DFT results

At the r2SCAN level, tetragonal intermetallic La5Mg2Al (space group #139) shows a net magnetic moment μ of 0.0 μ_B/atom.
According to r2SCAN, tetragonal scandium iridium platinum silicide Sc2Ir3PtSi4 (space group #115) has a Fermi-level density of states g(EF) in the presence of SOC of 0.34 per eV per atom and an E_coh (SOC) of 6.11 eV/atom.
At the r2SCAN level, tetragonal intermetallic IrPt4Zn5 (space group #123) shows a formation enthalpy of -0.5 eV/atom.
According to r2SCAN, 12L-perovskite Ir3CeBa4O12 has a magnetisation μ0M of 0.032 T and a degree of spin polarisation at the Fermi energy of -37 %.
According to r2SCAN+rVV10, orthorhombic barium palladium tin antimonide BaPdSnSb (space group #63) has an optical dielectric constant (real part, 633 nm) of -3.1 and an imaginary part of the dielectric function at 633 nm of 17.
At the r2SCAN level, triclinic RhKAs2O7 (space group #2) shows an As 4p electron count per atom (filled states) of 1.2, an arsenic 4p band centre (filled states only, valence band top at zero) of -6.30 eV, an O 2p electron count per atom (filled states) of 4.9 and an oxygen 2p band centre (filled states only, valence band top at zero) of -4.09 eV.
According to r2SCAN, orthorhombic ordered ScRh2Ge0.5Si0.5 (space group #38) has an Im ε_inter at ħω = 3 eV of 13 and an Im ε_inter at ħω = 5 eV of 12.
At the r2SCAN level, Sc4RhAu2Zn (space group R-3m) shows a ρλ product along the least favorable axis of 15.8 ×10⁻¹⁶ Ω m².
According to r2SCAN+rVV10, rock-salt sodium iodide has an I 5p electron count per atom (filled states) of 5.7 and an iodine 5p band centre (filled states only, valence band top at zero) of -0.97 eV.
According to r2SCAN, tetragonal intermetallic Sc3PdGa2 (space group #123) has an atomic volume of 18 Å^3/atom.
According to r2SCAN, finnemanite (Pb5As3O9Cl) has an energy offset between the first and second valence bands of 0.00 eV.
According to r2SCAN, monoclinic Al2MnSe2S2 (space group #5) has a sulfur 3p band centre (filled states only, valence band top at zero) of -2.64 eV.
At the r2SCAN level, tetragonal calcium nickel platinum germanide Ca2NiPt4Ge3 (space group #115) shows a DOS at the Fermi level of 0.61 per eV per atom.
At the r2SCAN+rVV10 level, rhombohedral nickel aluminum sulfide NiAl2S4 (space group #166) shows an in-plane electron effective mass m*ab of 1.6 m₀ and an electron m* (∥ c) of 23 m₀.
At the r2SCAN level, γ-lanthanum shows a reflectivity (450 nm) of 76 %, a reflectivity (550 nm) of 69 %, a reflectivity (633 nm) of 67 % and a reflectivity (650 nm) of 66 %.
According to r2SCAN, orthorhombic intermetallic BaIrZn2 (space group #63) has a Ba-5d N(EF) per eV per Ba atom of 0.92, an Ir-5d N(EF) per eV per Ir atom of 0.66 and a Zn-3d N(EF) per eV per Zn atom of 0.017.
At the r2SCAN+U shifted to the HSE06 gap level, Mn2SmO5 mullite shows a refractive index in the long-wavelength limit of 2.26, a high-frequency relative permittivity of 5.09, a 589 nm refractive index of 2.35, a static electronic birefringence of 0.163, a refractive-index anisotropy at 589 nm of 0.179 and a constringence of 16.
At the r2SCAN level, orthorhombic intermetallic Ca3Rh3Zn (space group #63) shows a formation enthalpy of -0.5 eV/atom.
According to HSE06, monoclinic Ta2Se2S (space group #11) has a theoretical fundamental gap including spin–orbit effects of 0.00 eV.
According to r2SCAN, Li2B6O9F2 (space group Cc) has a B 2p electron count per atom (filled states) of 1.1, a boron 2p band centre (filled states only, valence band top at zero) of -4.79 eV, an O 2p electron count per atom (filled states) of 4.9, an oxygen 2p band centre (filled states only, valence band top at zero) of -2.85 eV, a F 2p electron count per atom (filled states) of 5.6 and a fluorine 2p band centre (filled states only, valence band top at zero) of -3.06 eV.
At the r2SCAN level, monoclinic intermetallic Sc2Pt2Ga3Sn (space group #8) shows an Im ε_inter at ħω = 0.5 eV of 37, an Im ε_inter at ħω = 0.75 eV of 23, an Im ε_inter at ħω = 1 eV of 24, an Im ε_inter at ħω = 1.25 eV of 28, an Im ε_inter at ħω = 1.5 eV of 28 and an Im ε_inter at ħω = 2 eV of 24.
At the r2SCAN level, orthorhombic intermetallic Ba3Mg2Ga2 (space group #57) shows a magnetisation μ0M of 0.001 T and a degree of spin polarisation at the Fermi energy of 89 %.
According to r2SCAN+rVV10, triclinic C20H22AuF6N2O6Sb (space group #2) has an effective mass mn* for electrons 5° away from the a axis of 1.0 m₀ and an effective mass of electrons (12° from the normal to the a–c plane) of 7.4 m₀.
According to r2SCAN, MgRuAs (space group Pnma) has an average net Bader charge per Mg atom of 1.63 e, an average net Bader charge per Ru atom of -0.75 e and an average net Bader charge per As atom of -0.87 e.